DFT results

Compound & System & Method & d_min(F-Rh) [Å] & Q_Bader of solute F [e] & Additional expansion perpendicular to the boundary plane vs. the clean boundary [Å] \\
\hline
F at the Σ9 (221)[1-10] symmetric tilt grain boundary in fcc Rh & substituting for Rh, 2.31 solute atoms per nm² & r2SCAN & 2.04 & -0.68 & -0.06 \\